Computed values

With ωB97M-V//ωB97X-D3(BJ), we obtain for the gas-phase dissociation TeCl(OtBu)⁻ → TeCl⁻ + OtBu (remark: not checked against measurements) a dissociation energy at 0 K of 1.90 eV. With ωB97M-V//ωB97X-D3(BJ), we obtain for the gas-phase dissociation Pt(CO)2(py)⁻ (in loosely held pieces) → Pt(CO)2⁻ + pyridine (py: pyridine) (remark: not checked against measurements) a dissociation energy at 0 K of 0.37 eV.